Calculated properties

Crystal; Symmetry; Functional; Volume per atom [Å^3/atom]
Bi2 I5 La1 Te2; Pm; HSE06+D3; 38